First-principles data

| crystal | system | method | remark | result |
|---|---|---|---|---|
| T-phase (P42/nmc) ZrO2 (110) film with 6 layers of metal ions and vacuum on both sides | reference cell for hkl: 3.6 × 3.6 × 5.2 Å, adsorbate loading per face: 3 H2O per 26 Å² | PBEsol on r2SCAN+rVV10 geometries | the same calculation in r2SCAN+rVV10 missed its lab check; the bare film is only metastable | reaction energy per H2O taken up by the bare film (negative if exothermic) -1.356 eV |
| unsupported 5-cation-layer (111) slab cleaved from ferroelectric o-Hf0.5Zr0.5O2 (Pca21) | c polar axis, Hf and Zr ordered in alternate planes, -1.5% biaxial in-plane strain, 1 pairs of OH⁻ (positive face) and H⁺ (negative face) per 44 Å² cell | r2SCAN+rVV10 | not checked against measurements; the bare film is only metastable | total-energy change per pair of compensating surface charges, relative to the bare film, with H2O consumed (negative if favored) -2.629 eV |
| T-phase (P42/nmc) HfO2 (100) film with 8 layers of metal ions and vacuum on both sides | orientation given for a 3.6 × 3.6 × 5.2 Å bulk cell, each surface with 1 NH in place of 1 O per 37 Å² | r2SCAN+rVV10 | not checked against measurements; it may have no barrier to the lower form; rough, as the bare film leaves this phase; only metastable | energy per O-to-NH exchange on the clean film by reaction with NH3 and loss of H2O (products minus reactants) 1.661 eV |